First-principles data

We ran r2SCAN+rVV10 on KCmSe2 [R-3m] and found that its electron density of states mass is 1.8 m_e, its effective density of conduction states at 300 K is 6e+19 per cm³, its distance to the next conduction band of its spin is 0.00 eV, its hole mass is 0.96 m_e, its hole density of states mass is 1.6 m_e and its effective density of valence states at 300 K is 5.1e+19 per cm³. When CuCoF5 [Immm] is calculated with r2SCAN+U, the electron density of states mass is 42 m_e, the effective density of conduction states at 300 K is 6.8e+21 per cm³, the distance to the next conduction band of its spin is 0.19 eV, the hole mass is 1.7 m_e, the hole density of states mass is 6.4 m_e and the effective density of valence states at 300 K is 4.1e+20 per cm³. We ran DFT-r2SCAN on Ba3PrRhO6 (barium praseodymium rhodium oxide) [R-3c] and found that its electron density of states mass is 6.8 m_e, its effective density of conduction states at 300 K is 4.5e+20 per cm³, its distance to the next conduction band is 0.05 eV, its hole mass is 5.6 m_e, its hole density of states mass is 9.5 m_e and its effective density of valence states at 300 K is 7.3e+20 per cm³. We ran DFT-r2SCAN on Ca2La2CuTi3O12 [P4/mmm] and found that its electron density of states mass is 1.1 m_e, its effective density of conduction states at 300 K is 2.7e+19 per cm³, its distance to the next conduction band of its spin is 0.30 eV, its hole mass is 0.62 m_e, its hole density of states mass is 1.8 m_e and its effective density of valence states at 300 K is 5.8e+19 per cm³. We ran DFT-r2SCAN on Cs2LiLaF6 (cesium lithium lanthanum fluoride) [Fm-3m] and found that its electron density of states mass is 46 m_e, its effective density of conduction states at 300 K is 7.8e+21 per cm³, its distance to the next conduction band is 0.20 eV, its hole mass is 7.6 m_e, its hole density of states mass is 23 m_e and its effective density of valence states at 300 K is 2.7e+21 per cm³. When Cs2Mo2O5(HAsO4)2·H2O [P-1] is calculated with DFT-r2SCAN, the electron density of states mass is 19 m_e, the effective density of conduction states at 300 K is 2e+21 per cm³, the distance to the next conduction band is 0.00 eV, the hole density of states mass is 24 m_e, the effective density of valence states at 300 K is 3e+21 per cm³ and the distance to the next valence band is 0.00 eV. When anhydrous magnesium sulfate (MgSO4) [Pmn2_1] is calculated with DFT-r2SCAN, the electron density of states mass is 0.50 m_e, the effective density of conduction states at 300 K is 8.8e+18 per cm³, the distance to the next conduction band is 1.90 eV, the hole mass is 3.7 m_e, the hole density of states mass is 3.7 m_e and the effective density of valence states at 300 K is 1.8e+20 per cm³. When K3TcH8 (potassium technetium hydride) [I-42m] is calculated with DFT-r2SCAN, the electron density of states mass is 1.5 m_e, the effective density of conduction states at 300 K is 4.6e+19 per cm³, the distance to the next conduction band is 1.09 eV, the hole mass is 14 m_e, the hole density of states mass is 20 m_e and the effective density of valence states at 300 K is 2.3e+21 per cm³. We ran r2SCAN+rVV10 on NaLi2VSe4 [I-42m] and found that its electron density of states mass is 2.3 m_e, its effective density of conduction states at 300 K is 9e+19 per cm³, its distance to the next conduction band is 0.00 eV, its hole mass is 1.4 m_e, its hole density of states mass is 2.1 m_e and its effective density of valence states at 300 K is 7.9e+19 per cm³. We ran DFT-r2SCAN on NaLa2PaO6 [R3] and found that its electron density of states mass is 29 m_e, its effective density of conduction states at 300 K is 3.9e+21 per cm³, its distance to the next conduction band is 0.51 eV, its hole mass is 7.4 m_e, its hole density of states mass is 17 m_e and its effective density of valence states at 300 K is 1.7e+21 per cm³. When C24H26Cl2N4O12 [P2/c] is calculated with r2SCAN+rVV10, the electron density of states mass is 7.7 m_e, the effective density of conduction states at 300 K is 5.3e+20 per cm³, the distance to the next conduction band is 0.00 eV, the hole mass is 39 m_e, the hole density of states mass is 15 m_e and the effective density of valence states at 300 K is 1.5e+21 per cm³. We ran r2SCAN+rVV10 on C13H13NO [P-1] and found that its electron density of states mass is 3.5 m_e, its effective density of conduction states at 300 K is 1.6e+20 per cm³, its distance to the next conduction band is 0.02 eV, its hole mass is 4.2 m_e, its hole density of states mass is 6.2 m_e and its effective density of valence states at 300 K is 3.9e+20 per cm³. We ran DFT-r2SCAN on SrSn4(PO4)6 [R-3] and found that its electron density of states mass is 0.56 m_e, its effective density of conduction states at 300 K is 1e+19 per cm³, its distance to the next conduction band is 0.67 eV, its hole mass is 29 m_e, its hole density of states mass is 23 m_e and its effective density of valence states at 300 K is 2.7e+21 per cm³. When MnPtI6 (manganese platinum iodide) [P-31m] is calculated with r2SCAN+U+rVV10, the electron density of states mass is 6.7 m_e, the effective density of conduction states at 300 K is 4.4e+20 per cm³, the distance to the next conduction band of its spin is 0.00 eV, the hole mass is 2.0 m_e, the hole density of states mass is 3.5 m_e and the effective density of valence states at 300 K is 1.7e+20 per cm³. When NaAc5S8 (sodium actinium sulfide) [I-4] is calculated with r2SCAN+rVV10, the electron density of states mass is 0.68 m_e, the effective density of conduction states at 300 K is 1.4e+19 per cm³, the distance to the next conduction band is 0.20 eV, the hole mass is 1.5 m_e, the hole density of states mass is 2.8 m_e and the effective density of valence states at 300 K is 1.2e+20 per cm³. We ran r2SCAN+rVV10 on Cs2MgBe2Se4 [C2/m] and found that its electron density of states mass is 0.89 m_e, its effective density of conduction states at 300 K is 2.1e+19 per cm³, its distance to the next conduction band is 0.34 eV, its hole mass is 0.93 m_e, its hole density of states mass is 3.5 m_e and its effective density of valence states at 300 K is 1.7e+20 per cm³.